Relaxed structures from a DFT study of TiCl4 adsorbed on Al-terminated γ-TiAl(110) precovered with 19.0 Ti per nm²

They can include metastable forms and reference structures, such as a clean host or a free molecule. Learned potentials proposed many of the starting structures, and made any amorphous part.

A slab (Al48Cl4Ti63, net moment 0.4 μB), relaxed in rev-vdW-DF2 with the first 48 atoms held:
115
Lattice="12.1905 0 0 -4.0635 11.2331 0 0 0 27.5" pbc="T T F"
Al 0 1.404 6
Al 4.064 1.404 6
Al 8.127 1.404 6
Al 0 4.212 6
Al 4.064 4.212 6
Al 8.127 4.212 6
Al 0 7.021 6
Al 4.064 7.021 6
Al 8.127 7.021 6
Al 0 9.829 6
Al 4.064 9.829 6
Al 8.127 9.829 6
Ti 2.032 0 7.404
Ti 6.095 0 7.404
Ti 10.159 0 7.404
Ti 2.032 2.808 7.404
Ti 6.095 2.808 7.404
Ti 10.159 2.808 7.404
Ti -2.032 5.617 7.404
Ti 2.032 5.617 7.404
Ti 6.095 5.617 7.404
Ti -2.032 8.425 7.404
Ti 2.032 8.425 7.404
Ti 6.095 8.425 7.404
Al 0 1.404 8.808
Al 4.064 1.404 8.808
Al 8.127 1.404 8.808
Al 0 4.212 8.808
Al 4.064 4.212 8.808
Al 8.127 4.212 8.808
Al 0 7.021 8.808
Al 4.064 7.021 8.808
Al 8.127 7.021 8.808
Al 0 9.829 8.808
Al 4.064 9.829 8.808
Al 8.127 9.829 8.808
Ti 2.032 0 10.212
Ti 6.095 0 10.212
Ti 10.159 0 10.212
Ti 2.032 2.808 10.212
Ti 6.095 2.808 10.212
Ti 10.159 2.808 10.212
Ti -2.032 5.617 10.212
Ti 2.032 5.617 10.212
Ti 6.095 5.617 10.212
Ti -2.032 8.425 10.212
Ti 2.032 8.425 10.212
Ti 6.095 8.425 10.212
Al -0.001 1.4 11.625
Al 4.059 1.414 11.617
Al 8.133 1.411 11.606
Al 0.003 4.196 11.618
Al 4.053 4.205 11.617
Al 8.133 4.221 11.615
Al 0 7.02 11.6
Al 4.056 7.019 11.6
Al 8.134 7.027 11.607
Al -0.005 9.843 11.604
Al 4.068 9.83 11.603
Al 8.131 9.825 11.633
Ti 2.017 8.432 12.942
Ti 2.024 0.008 13.011
Ti 6.106 0.014 12.955
Ti 2.024 2.796 13.029
Ti 6.105 2.834 12.98
Ti 10.162 2.811 12.991
Ti -2 5.616 12.981
Ti 2.016 5.592 12.98
Ti 6.069 5.625 12.969
Ti -1.995 8.441 12.995
Ti 6.081 8.425 12.991
Ti 6.094 11.218 12.995
Al 8.153 7.043 14.338
Al 4.113 1.437 14.443
Al 8.12 1.443 14.412
Al 0.01 7.011 14.43
Al 4.015 7.007 14.414
Al 4.044 9.828 14.406
Al 0.036 9.867 14.431
Al -0.026 1.392 14.504
Al -0.015 4.176 14.513
Al 4.054 4.21 14.483
Al 8.135 4.26 14.456
Al 8.141 9.801 14.59
Ti 6.166 0.039 15.742
Ti 2.026 8.459 15.692
Ti 2.124 0.046 15.796
Ti 10.085 2.838 15.807
Ti 6.136 2.901 15.8
Ti 1.995 5.558 15.774
Ti -2.042 5.667 15.787
Ti 6.095 5.691 15.777
Ti 5.974 8.423 15.848
Ti 5.958 11.223 15.784
Ti 2.077 2.753 15.921
Ti -1.86 8.465 15.913
Ti 8.17 7.17 17.044
Ti 8.096 1.453 17.223
Ti -0.459 1.358 17.316
Ti 4.432 1.45 17.305
Ti 4.053 4.339 17.295
Ti 8.098 4.359 17.297
Ti 3.556 7.034 17.299
Ti 4.011 9.773 17.254
Ti 0.119 9.928 17.288
Ti -0.015 4.125 17.36
Ti 0.255 7.026 17.366
Ti 8.361 9.89 17.42
Ti 1.943 1.029 18.189
Ti 5.962 6.918 18.154
Ti -1.922 7.765 18.719
Cl -0.637 5.59 19.266
Cl 8.194 6.226 19.363
Cl 0.264 8.684 19.387
Cl -2.801 10.014 19.631

A slab (Al48Cl4Ti63), relaxed in rev-vdW-DF2 with the first 48 atoms held:
115
Lattice="12.1905 0 0 -4.0635 11.2331 0 0 0 27.5" pbc="T T F"
Al 0 1.404 6
Al 4.064 1.404 6
Al 8.127 1.404 6
Al 0 4.212 6
Al 4.064 4.212 6
Al 8.127 4.212 6
Al 0 7.021 6
Al 4.064 7.021 6
Al 8.127 7.021 6
Al 0 9.829 6
Al 4.064 9.829 6
Al 8.127 9.829 6
Ti 2.032 0 7.404
Ti 6.095 0 7.404
Ti 10.159 0 7.404
Ti 2.032 2.808 7.404
Ti 6.095 2.808 7.404
Ti 10.159 2.808 7.404
Ti -2.032 5.617 7.404
Ti 2.032 5.617 7.404
Ti 6.095 5.617 7.404
Ti -2.032 8.425 7.404
Ti 2.032 8.425 7.404
Ti 6.095 8.425 7.404
Al 0 1.404 8.808
Al 4.064 1.404 8.808
Al 8.127 1.404 8.808
Al 0 4.212 8.808
Al 4.064 4.212 8.808
Al 8.127 4.212 8.808
Al 0 7.021 8.808
Al 4.064 7.021 8.808
Al 8.127 7.021 8.808
Al 0 9.829 8.808
Al 4.064 9.829 8.808
Al 8.127 9.829 8.808
Ti 2.032 0 10.212
Ti 6.095 0 10.212
Ti 10.159 0 10.212
Ti 2.032 2.808 10.212
Ti 6.095 2.808 10.212
Ti 10.159 2.808 10.212
Ti -2.032 5.617 10.212
Ti 2.032 5.617 10.212
Ti 6.095 5.617 10.212
Ti -2.032 8.425 10.212
Ti 2.032 8.425 10.212
Ti 6.095 8.425 10.212
Al -0.003 1.405 11.621
Al 4.072 1.411 11.599
Al 8.127 1.393 11.621
Al -0.005 4.212 11.621
Al 4.071 4.226 11.611
Al 8.125 4.201 11.611
Al -0.002 7.011 11.61
Al 4.069 7.024 11.627
Al 8.119 7.028 11.603
Al 0.009 9.817 11.598
Al 4.062 9.826 11.629
Al 8.118 9.839 11.613
Ti 2.058 0.011 12.946
Ti -2.042 8.421 12.943
Ti 2.044 2.829 12.973
Ti 6.097 2.811 12.973
Ti 10.156 2.782 13.007
Ti 2.039 5.629 13.005
Ti 6.117 5.636 12.984
Ti 10.125 5.596 12.976
Ti 2.047 8.4 13.009
Ti 6.08 8.449 13.015
Ti 2.023 11.212 12.977
Ti 6.083 11.226 13.033
Al 4.087 1.427 14.397
Al 8.112 4.164 14.446
Al 4.104 4.274 14.429
Al -0.072 6.969 14.395
Al 8.142 7.038 14.429
Al -0.017 9.802 14.382
Al 8.177 9.871 14.42
Al 0.049 1.417 14.474
Al 8.081 1.373 14.471
Al -0.023 4.181 14.476
Al 4.094 7.044 14.601
Al 4.02 9.822 14.587
Ti 2.134 0.028 15.725
Ti -2.009 8.412 15.724
Ti 6.04 2.825 15.796
Ti 10.119 2.76 15.831
Ti 2.16 2.891 15.772
Ti 10.079 5.538 15.785
Ti 1.961 5.613 15.753
Ti 6.21 5.638 15.758
Ti 1.858 8.342 15.815
Ti 6.203 8.501 15.788
Ti 1.911 11.176 15.784
Ti 10.196 0.038 15.9
Ti 4.086 1.413 17.227
Ti 4.017 4.421 17.223
Ti -0.019 9.757 17.22
Ti 7.914 1.272 17.296
Ti 0.506 1.456 17.332
Ti 8.127 4.108 17.273
Ti 0.067 4.191 17.272
Ti -0.472 6.969 17.294
Ti 8.482 9.945 17.279
Ti 7.909 7.169 17.393
Ti 4.661 7.149 17.533
Ti 3.564 9.623 17.53
Ti 1.996 6.775 18.12
Ti 10.334 1.55 18.202
Ti 6.099 9.709 18.195
Cl 8.501 0.07 19.442
Cl 6.483 7.49 19.383
Cl 8.009 11.226 19.448
Cl 3.124 8.256 19.618

A slab (Al48Cl4Ti63, net moment 0.6 μB), relaxed in rev-vdW-DF2 with the first 48 atoms held:
115
Lattice="12.1905 0 0 -4.0635 11.2331 0 0 0 27.5" pbc="T T F"
Al 0 1.404 6
Al 4.064 1.404 6
Al 8.127 1.404 6
Al 0 4.212 6
Al 4.064 4.212 6
Al 8.127 4.212 6
Al 0 7.021 6
Al 4.064 7.021 6
Al 8.127 7.021 6
Al 0 9.829 6
Al 4.064 9.829 6
Al 8.127 9.829 6
Ti 2.032 0 7.404
Ti 6.095 0 7.404
Ti 10.159 0 7.404
Ti 2.032 2.808 7.404
Ti 6.095 2.808 7.404
Ti 10.159 2.808 7.404
Ti -2.032 5.617 7.404
Ti 2.032 5.617 7.404
Ti 6.095 5.617 7.404
Ti -2.032 8.425 7.404
Ti 2.032 8.425 7.404
Ti 6.095 8.425 7.404
Al 0 1.404 8.808
Al 4.064 1.404 8.808
Al 8.127 1.404 8.808
Al 0 4.212 8.808
Al 4.064 4.212 8.808
Al 8.127 4.212 8.808
Al 0 7.021 8.808
Al 4.064 7.021 8.808
Al 8.127 7.021 8.808
Al 0 9.829 8.808
Al 4.064 9.829 8.808
Al 8.127 9.829 8.808
Ti 2.032 0 10.212
Ti 6.095 0 10.212
Ti 10.159 0 10.212
Ti 2.032 2.808 10.212
Ti 6.095 2.808 10.212
Ti 10.159 2.808 10.212
Ti -2.032 5.617 10.212
Ti 2.032 5.617 10.212
Ti 6.095 5.617 10.212
Ti -2.032 8.425 10.212
Ti 2.032 8.425 10.212
Ti 6.095 8.425 10.212
Al -0.001 1.404 11.623
Al 4.06 1.407 11.612
Al 8.13 1.404 11.611
Al -0.011 4.202 11.621
Al 4.063 4.21 11.608
Al 8.136 4.21 11.616
Al -0.007 7.017 11.598
Al 4.069 7.02 11.603
Al 8.131 7.027 11.61
Al -0.005 9.834 11.605
Al 4.072 9.832 11.612
Al 8.123 9.832 11.624
Ti 2.04 8.429 12.95
Ti 2.026 0 12.995
Ti 10.159 -0.001 13.004
Ti 2.026 2.812 13.004
Ti 6.097 2.82 12.968
Ti 10.163 2.802 13.016
Ti 2.017 5.597 12.961
Ti 6.11 5.627 12.968
Ti 10.158 5.606 12.993
Ti -2.03 8.434 12.981
Ti 6.093 8.431 13.009
Ti 2.032 11.227 12.973
Al 4.085 1.405 14.428
Al 8.085 1.416 14.417
Al 4.081 4.219 14.415
Al -0.009 6.995 14.374
Al 4.052 7.018 14.419
Al 8.147 7.045 14.427
Al 0.005 9.838 14.424
Al 0.011 1.397 14.502
Al -0.034 4.185 14.546
Al 8.131 4.222 14.471
Al 4.054 9.819 14.462
Al 8.138 9.819 14.548
Ti 2.057 5.567 15.718
Ti 1.999 8.42 15.681
Ti 2.115 0.004 15.805
Ti 10.067 0.025 15.794
Ti 2.134 2.815 15.803
Ti 6.07 2.845 15.774
Ti 6.11 5.649 15.756
Ti -1.912 8.403 15.793
Ti 2.01 11.205 15.793
Ti 10.075 2.776 15.869
Ti 10.141 5.648 15.906
Ti 6.069 8.435 15.873
Ti 0.248 6.997 17.145
Ti 4.113 1.388 17.23
Ti 4.155 4.357 17.233
Ti 7.807 1.393 17.279
Ti 0.424 1.48 17.327
Ti 8.057 4.267 17.291
Ti 3.533 7.039 17.284
Ti 8.135 7.233 17.273
Ti 0.001 9.75 17.295
Ti 4.233 9.813 17.33
Ti 8.043 10.037 17.367
Ti -0.281 4.214 17.464
Ti 10.221 1.263 18.145
Ti 5.847 6.708 18.159
Ti -1.93 6.628 18.704
Cl -0.002 8.135 19.338
Cl 8.835 8.684 19.272
Cl 7.928 5.626 19.359
Cl -0.922 4.644 19.745

A slab (Al48Cl4Ti63), relaxed in rev-vdW-DF2 with the first 48 atoms held:
115
Lattice="12.1905 0 0 -4.0635 11.2331 0 0 0 27.5" pbc="T T F"
Al 0 1.404 6
Al 4.064 1.404 6
Al 8.127 1.404 6
Al 0 4.212 6
Al 4.064 4.212 6
Al 8.127 4.212 6
Al 0 7.021 6
Al 4.064 7.021 6
Al 8.127 7.021 6
Al 0 9.829 6
Al 4.064 9.829 6
Al 8.127 9.829 6
Ti 2.032 0 7.404
Ti 6.095 0 7.404
Ti 10.159 0 7.404
Ti 2.032 2.808 7.404
Ti 6.095 2.808 7.404
Ti 10.159 2.808 7.404
Ti -2.032 5.617 7.404
Ti 2.032 5.617 7.404
Ti 6.095 5.617 7.404
Ti -2.032 8.425 7.404
Ti 2.032 8.425 7.404
Ti 6.095 8.425 7.404
Al 0 1.404 8.808
Al 4.064 1.404 8.808
Al 8.127 1.404 8.808
Al 0 4.212 8.808
Al 4.064 4.212 8.808
Al 8.127 4.212 8.808
Al 0 7.021 8.808
Al 4.064 7.021 8.808
Al 8.127 7.021 8.808
Al 0 9.829 8.808
Al 4.064 9.829 8.808
Al 8.127 9.829 8.808
Ti 2.032 0 10.212
Ti 6.095 0 10.212
Ti 10.159 0 10.212
Ti 2.032 2.808 10.212
Ti 6.095 2.808 10.212
Ti 10.159 2.808 10.212
Ti -2.032 5.617 10.212
Ti 2.032 5.617 10.212
Ti 6.095 5.617 10.212
Ti -2.032 8.425 10.212
Ti 2.032 8.425 10.212
Ti 6.095 8.425 10.212
Al -0.001 1.402 11.627
Al 4.064 1.412 11.606
Al 8.123 1.392 11.608
Al -0.005 4.201 11.617
Al 4.069 4.224 11.617
Al 8.127 4.213 11.601
Al -0.001 7.013 11.606
Al 4.064 7.022 11.627
Al 8.131 7.033 11.609
Al 0 9.829 11.603
Al 4.063 9.824 11.622
Al 8.128 9.834 11.622
Ti 2.041 0.019 12.987
Ti 2.036 2.824 13
Ti 6.097 2.816 12.958
Ti 10.141 2.777 12.99
Ti 2.028 5.601 13
Ti 6.113 5.647 12.99
Ti 10.157 5.609 12.958
Ti -2.011 8.436 12.975
Ti 2.022 8.406 12.987
Ti 6.093 8.43 13.015
Ti 2.011 11.222 12.975
Ti 6.098 11.227 13.015
Al 4.092 1.435 14.43
Al 8.063 1.359 14.403
Al 8.127 4.213 14.393
Al -0.028 6.989 14.43
Al 8.191 7.066 14.403
Al 0 9.829 14.405
Al -0.057 4.17 14.456
Al 4.121 4.255 14.457
Al 4.022 9.801 14.477
Al 8.168 9.857 14.478
Al 0.016 1.406 14.56
Al 4.048 7.018 14.559
Ti 6.149 2.848 15.747
Ti 10.106 5.577 15.747
Ti 2.149 0.018 15.756
Ti 10.001 2.729 15.792
Ti 2.099 2.851 15.759
Ti 1.964 5.573 15.759
Ti 6.253 5.696 15.791
Ti 1.915 8.406 15.755
Ti -1.959 8.454 15.792
Ti 6.168 8.458 15.786
Ti 1.96 11.204 15.792
Ti 6.02 11.2 15.786
Ti 8.127 4.213 17.24
Ti 0.001 9.829 17.247
Ti 7.72 1.349 17.297
Ti 3.849 1.565 17.348
Ti -0.422 4.029 17.328
Ti 4.488 4.395 17.329
Ti 0.216 6.86 17.349
Ti 8.537 7.077 17.297
Ti 4.259 9.742 17.308
Ti 7.931 9.916 17.309
Ti 0.58 1.492 17.488
Ti 3.485 6.931 17.487
Ti 10.156 1.206 18.144
Ti 6.099 7.218 18.144
Ti 2.033 4.212 18.188
Cl 2.384 1.944 19.32
Cl 1.681 6.48 19.32
Cl -0.881 2.922 19.49
Cl 4.948 5.502 19.491

A slab (Al48Cl4Ti63), relaxed in rev-vdW-DF2 with the first 48 atoms held:
115
Lattice="12.1905 0 0 -4.0635 11.2331 0 0 0 27.5" pbc="T T F"
Al 0 1.404 6
Al 4.064 1.404 6
Al 8.127 1.404 6
Al 0 4.212 6
Al 4.064 4.212 6
Al 8.127 4.212 6
Al 0 7.021 6
Al 4.064 7.021 6
Al 8.127 7.021 6
Al 0 9.829 6
Al 4.064 9.829 6
Al 8.127 9.829 6
Ti 2.032 0 7.404
Ti 6.095 0 7.404
Ti 10.159 0 7.404
Ti 2.032 2.808 7.404
Ti 6.095 2.808 7.404
Ti 10.159 2.808 7.404
Ti -2.032 5.617 7.404
Ti 2.032 5.617 7.404
Ti 6.095 5.617 7.404
Ti -2.032 8.425 7.404
Ti 2.032 8.425 7.404
Ti 6.095 8.425 7.404
Al 0 1.404 8.808
Al 4.064 1.404 8.808
Al 8.127 1.404 8.808
Al 0 4.212 8.808
Al 4.064 4.212 8.808
Al 8.127 4.212 8.808
Al 0 7.021 8.808
Al 4.064 7.021 8.808
Al 8.127 7.021 8.808
Al 0 9.829 8.808
Al 4.064 9.829 8.808
Al 8.127 9.829 8.808
Ti 2.032 0 10.212
Ti 6.095 0 10.212
Ti 10.159 0 10.212
Ti 2.032 2.808 10.212
Ti 6.095 2.808 10.212
Ti 10.159 2.808 10.212
Ti -2.032 5.617 10.212
Ti 2.032 5.617 10.212
Ti 6.095 5.617 10.212
Ti -2.032 8.425 10.212
Ti 2.032 8.425 10.212
Ti 6.095 8.425 10.212
Al 0.004 1.409 11.623
Al 4.042 1.408 11.608
Al 8.142 1.399 11.609
Al -0.002 4.197 11.648
Al 4.045 4.207 11.606
Al 8.145 4.204 11.6
Al -0.01 6.998 11.617
Al 4.06 7.019 11.592
Al 8.141 7.035 11.602
Al -0.02 9.823 11.605
Al 4.072 9.839 11.601
Al 8.142 9.856 11.635
Ti 6.091 2.815 12.93
Ti 6.106 5.634 12.918
Ti 2.023 8.39 12.944
Ti 2.01 11.21 12.931
Ti 2.022 0.022 13.041
Ti 10.185 2.789 13.05
Ti 2.041 5.589 13.012
Ti 10.138 5.606 13.006
Ti -2.026 8.423 13.001
Ti 6.108 8.466 12.959
Ti 10.191 0.027 13.055
Ti 2.004 2.796 13.07
Al 4.14 1.393 14.376
Al 8.03 1.389 14.363
Al 4.106 4.241 14.394
Al 8.078 4.23 14.379
Al -0.002 6.951 14.447
Al 4.088 7.027 14.38
Al 8.118 7.082 14.425
Al 0.031 9.758 14.414
Al 4.012 9.793 14.375
Al 8.167 9.884 14.521
Al -0.005 4.204 14.601
Al 0.01 1.417 15.22
Ti 6.114 5.654 15.647
Ti 6.077 2.83 15.718
Ti 2.031 8.323 15.74
Ti 6.076 8.521 15.702
Ti 2.026 11.148 15.725
Ti 9.845 -0.001 15.829
Ti 9.834 2.778 15.837
Ti 10.002 5.608 15.829
Ti -1.973 8.384 15.849
Ti -1.726 11.222 15.843
Ti 2.36 2.807 15.878
Ti 2.168 5.587 15.891
Ti 7.827 1.394 17.241
Ti 4.604 7.064 17.235
Ti 3.902 9.696 17.243
Ti 4.345 1.374 17.252
Ti -0.238 3.82 17.345
Ti 4.22 4.316 17.288
Ti 7.958 4.314 17.28
Ti 0.088 6.707 17.315
Ti 0.164 9.637 17.288
Ti 8.336 10.071 17.309
Ti 7.715 7.128 17.395
Ti 10.901 1.262 17.769
Ti 1.298 1.435 17.805
Ti 2.354 7.331 18.191
Ti -2.217 6.931 18.299
Cl -0.592 5.199 19.299
Cl 8.531 8.738 19.314
Cl 8.057 5.51 19.399
Cl 0.435 8.34 19.409

A slab (Al48Ti62), relaxed in rev-vdW-DF2 with the first 48 atoms held:
110
Lattice="12.1905 0 0 -4.0635 11.2331 0 0 0 27.5" pbc="T T F"
Al 0 1.404 6
Al 4.064 1.404 6
Al 8.127 1.404 6
Al 0 4.212 6
Al 4.064 4.212 6
Al 8.127 4.212 6
Al 0 7.021 6
Al 4.064 7.021 6
Al 8.127 7.021 6
Al 0 9.829 6
Al 4.064 9.829 6
Al 8.127 9.829 6
Ti 2.032 0 7.404
Ti 6.095 0 7.404
Ti 10.159 0 7.404
Ti 2.032 2.808 7.404
Ti 6.095 2.808 7.404
Ti 10.159 2.808 7.404
Ti -2.032 5.617 7.404
Ti 2.032 5.617 7.404
Ti 6.095 5.617 7.404
Ti -2.032 8.425 7.404
Ti 2.032 8.425 7.404
Ti 6.095 8.425 7.404
Al 0 1.404 8.808
Al 4.064 1.404 8.808
Al 8.127 1.404 8.808
Al 0 4.212 8.808
Al 4.064 4.212 8.808
Al 8.127 4.212 8.808
Al 0 7.021 8.808
Al 4.064 7.021 8.808
Al 8.127 7.021 8.808
Al 0 9.829 8.808
Al 4.064 9.829 8.808
Al 8.127 9.829 8.808
Ti 2.032 0 10.212
Ti 6.095 0 10.212
Ti 10.159 0 10.212
Ti 2.032 2.808 10.212
Ti 6.095 2.808 10.212
Ti 10.159 2.808 10.212
Ti -2.032 5.617 10.212
Ti 2.032 5.617 10.212
Ti 6.095 5.617 10.212
Ti -2.032 8.425 10.212
Ti 2.032 8.425 10.212
Ti 6.095 8.425 10.212
Al -0.002 1.403 11.614
Al 4.066 1.408 11.615
Al 8.127 1.405 11.605
Al 0.001 4.204 11.612
Al 4.061 4.211 11.618
Al 8.128 4.218 11.611
Al 0 7.022 11.605
Al 4.061 7.02 11.614
Al 8.13 7.024 11.615
Al 0.001 9.835 11.611
Al 4.065 9.82 11.612
Al 8.125 9.827 11.618
Ti 2.029 0.008 12.991
Ti 2.033 2.8 13.005
Ti 6.104 2.822 12.979
Ti 10.15 2.811 12.977
Ti -2.018 5.614 12.972
Ti 2.021 5.603 12.975
Ti 6.093 5.624 12.991
Ti -2.023 8.438 12.979
Ti 2.023 8.428 12.977
Ti 6.097 8.416 13.005
Ti 2.045 11.231 12.971
Ti 6.084 11.219 12.975
Al -0.035 1.402 14.445
Al 4.1 1.412 14.445
Al 8.126 1.409 14.423
Al -0.001 7.025 14.423
Al 4.029 7.018 14.446
Al 8.163 7.028 14.445
Al -0.006 4.176 14.459
Al 4.056 4.206 14.483
Al 8.141 4.238 14.451
Al 4.057 9.793 14.459
Al 8.12 9.822 14.483
Al 0.014 9.854 14.451
Ti 2.03 0.028 15.774
Ti 10.109 2.819 15.792
Ti 6.145 2.854 15.791
Ti -1.972 5.606 15.785
Ti 1.971 5.577 15.778
Ti 6.094 5.644 15.775
Ti 1.982 8.435 15.792
Ti -1.982 8.47 15.791
Ti 2.092 11.223 15.785
Ti 6.035 11.193 15.778
Ti 2.037 2.767 15.854
Ti 6.101 8.384 15.853
Ti 8.128 1.402 17.221
Ti 0.001 7.019 17.221
Ti -0.381 1.392 17.301
Ti 4.434 1.422 17.3
Ti 0.062 4.149 17.281
Ti 4.083 4.264 17.288
Ti 8.047 4.321 17.27
Ti 3.683 7.008 17.301
Ti 8.497 7.038 17.3
Ti 4.126 9.765 17.281
Ti -0.08 9.938 17.27
Ti 8.147 9.881 17.288
Ti 2.027 1.21 18.126
Ti 6.09 6.832 18.127
